ScZnIn2 in P4/mmm, tetragonal, In 3d level, reference: indium, in space group 139 by r2SCAN -> binding energy from the Fermi level 443.75 eV, binding energy shift -0.15 eV, initial state part of the shift -0.12 eV, screening part of the shift -0.03 eV
Ba4OF6 in P63mc, hexagonal by r2SCAN -> mean phonon frequency (Ba) 101 cm-1, mean phonon frequency (O) 370 cm-1, mean phonon frequency (F) 187 cm-1
BiGa2BO6 in C2/c, monoclinic by r2SCAN (remark: has imaginary modes; without LO-TO splitting) -> top optical phonon 1017 cm⁻¹
CaNi3(CO3)4 in R32, rhombohedral by r2SCAN+U -> rms displacement at 298 K (Ca, c) 0.092 Å, rms displacement at 298 K (Ca, perpendicular to c) 0.092 Å, rms displacement at 298 K (Ni, c) 0.085 Å, rms displacement at 298 K (Ni, perpendicular to c) 0.070 Å, rms displacement at 298 K (C, c) 0.088 Å, rms displacement at 298 K (C, perpendicular to c) 0.074 Å
SrYCuSe2S in Cmcm by r2SCAN -> vibrational free energy (50 K) 26 meV/atom, vibrational free energy (100 K) 22 meV/atom, vibrational free energy (200 K) 0.0 meV/atom, vibrational free energy (298 K) -33 meV/atom, vibrational free energy (600 K) -178 meV/atom, vibrational free energy (1000 K) -430 meV/atom
beta-AgGaO2 by r2SCAN + SOC (remark: The undoped crystal's own electrons and holes change the coefficient by 10 μV/K or more up to 10¹⁹ per cm³ at 600 K and up to 10²⁰ at 900 K, and the second set's often at heavier doping and lower temperature too. Those values, of which some even have their sign reversed, hang on the gap, and on giving electrons and holes the same relaxation time. r2SCAN usually makes a gap too narrow. HSE06 gives these bands a gap of 1.78 eV; The holes are so heavy that they may hop rather than move in bands, which the calculation assumes) -> undoped conductivity over relaxation time (a, 600 K) 0.032 ×10¹⁸ per Ω m s, undoped conductivity over relaxation time (a, 900 K) 0.42 ×10¹⁸ per Ω m s, undoped conductivity over relaxation time (b, 600 K) 0.046 ×10¹⁸ per Ω m s, undoped conductivity over relaxation time (b, 900 K) 0.58 ×10¹⁸ per Ω m s, undoped conductivity over relaxation time (c, 600 K) 0.036 ×10¹⁸ per Ω m s, undoped conductivity over relaxation time (c, 900 K) 0.47 ×10¹⁸ per Ω m s
Sr2AgBiO6 in P21/c by r2SCAN -> rms displacement at 298 K (Ag, a) 0.072 Å, rms displacement at 298 K (Ag, b) 0.062 Å, rms displacement at 298 K (Ag, c) 0.088 Å, rms displacement at 298 K (Sr, a) 0.092 Å, rms displacement at 298 K (Sr, b) 0.094 Å, rms displacement at 298 K (Sr, c) 0.102 Å
TlAsF6 in R-3, rhombohedral by r2SCAN -> strongest infrared line 663 cm-1, strongest infrared line's intensity 759 km/mol, total infrared intensity 1711 km/mol, highest polar longitudinal frequency 719 cm-1
KMnAs in P4/nmm, tetragonal by r2SCAN+rVV10 -> rms displacement along one axis at 0 K (K) 0.061 Å, rms displacement along one axis at 0 K (Mn) 0.047 Å, rms displacement along one axis at 0 K (As) 0.043 Å
CaBiO2F in P21/m, monoclinic by r2SCAN -> electron Frohlich coupling 2.96, electron polaron binding 164 meV, electron polaron mass 2.0 m_e, mean longitudinal polar phonon 53 meV
Ag2Al2Te3Se in C2, monoclinic, n-type conduction by HSE06 + SOC -> Seebeck coefficient at 900 K (doping 1e+18 per cm³) -408 μV/K, Seebeck coefficient at 900 K (doping 1e+19 per cm³) -220 μV/K, Seebeck coefficient at 900 K (doping 1e+20 per cm³) -94 μV/K
Ga2S3 in I41md, tetragonal by r2SCAN -> powder d 2.91 pm/V, largest d with pump and harmonic polarised alike 6.57 pm/V, Miller ratio 0.058 pm/V